Calculated properties

Crystal, System, Functional, Remark, Result
Si–Si bond oxidation by H2O2 in the presence of NH3 in water (SiH(SiH3)F-SiH3 cluster model of Si), "3 extra waters included explicitly, relative to the preassociated etchant at 1 M, multistep oxidation path", ωB97M-V/SMD//B3LYP-D4, "this method missed its lab check; no saddle was found, so a constrained structure stands in for it", "Gibbs energy of the first transition state relative to the separated reactants (Si-O forms and H transfer, 25 °C) 33.4 kJ/mol"
water-induced rupture of the Ge–Ge bond in the model germanium cluster GeH(GeH3)(OH)-GeH3 with the aid of NH3 in aqueous medium, "3 additional explicit H₂O, etchant at 1 mol L⁻¹, associative reaction path", r²SCAN-D4/SMD//B3LYP-D4, "this method missed its lab check; in ωB97M-V/SMD it lies below a neighboring minimum, so is no barrier from that side", "Gibbs energy of the first transition state relative to the separated reactants (Ge-O forms and H transfer, 25 °C) 42.7 kJ/mol"
"the aqueous cleavage of the Si-C bond of Si(OH)3-CH2F (a cluster model of a low-k film, as made or after a plasma) by water", "3 further explicit waters, in pure water, associative path", ωB97M-V/SMD//B3LYP-D4, "this method missed its lab check; in ωB97M-V/SMD it lies below a neighboring minimum, so is no barrier from that side", "Gibbs energy of the first transition state relative to the separated reactants (Si-O forms and 2 H transfers, 25 °C) 82.7 kJ/mol"